{"formula": "TlCdMoF7", "sg": "Cmcm", "xc": "r2SCAN+U", "E_VBM − E_VBM(opposite spin) [eV]": 1.58, "conduction band edge splitting ΔEc between spin channels [eV]": 0.61}
{"formula": "Sb2O5", "sg": "C2/c", "xc": "r2SCAN", "band-gap shift per unit pressure [meV/GPa]": 43.8, "theoretical band-gap deformation potential dE_g/d ln V [eV]": -6.58, "theoretical rate of change of the minimum vertical gap with the natural logarithm of volume [eV]": -6.66, "bulk modulus −V(∂P/∂V) [GPa]": 150}
{"formula": "antiperovskite Y₃TlC", "xc": "r2SCAN", "Y 4d PDOS at EF (states/eV/Y atom)": 0.081, "Tl 6s PDOS at EF (states/eV/Tl atom)": 0.00, "Tl 6p PDOS at EF (states/eV/Tl atom)": 0.019, "C 2p PDOS at EF (states/eV/C atom)": 0.005}
{"formula": "orthorhombic Sr₂AgGe₂Si", "sg": "Fmmm", "xc": "r2SCAN", "bulk modulus B [GPa]": 57}
{"formula": "monoclinic intermetallic NbWMo₃", "sg": "C2/m", "xc": "r2SCAN", "bulk modulus B [GPa]": 261}
{"formula": "orthorhombic gadolinium cobalt germanide GdCoGe", "sg": "Pnma", "xc": "r2SCAN", "V/N [Å³ per atom]": 18.3}
{"formula": "monoclinic calcium aluminum phosphide Ca₃Al₂P₄", "sg": "C2/c", "xc": "r2SCAN", "band-gap shift per unit pressure [meV/GPa]": -39.0, "theoretical band-gap deformation potential dE_g/d ln V [eV]": 2.39, "theoretical rate of change of the minimum vertical gap with the natural logarithm of volume [eV]": 2.39, "bulk modulus −V(∂P/∂V) [GPa]": 61.3}
{"formula": "orthorhombic intermetallic CoNi₁₄Al", "sg": "Amm2", "xc": "r2SCAN", "Al quadrupolar coupling constant CQ (absolute value) [MHz]": 0.480, "highest nuclear quadrupole resonance frequency of aluminum [MHz]": 0.142}